Simulation summary

At the r2SCAN+rVV10 level, In2TaBr8 [P-1] shows a minimum tantalum–bromine bond distance d_min of 2.49 Å and a minimum indium–bromine bond distance d_min of 2.63 Å.

According to r2SCAN, intermetallic V6Mo5Al [Immm] has a minimum vanadium–molybdenum bond distance d_min of 2.60 Å and a minimum vanadium–aluminum bond distance d_min of 2.68 Å.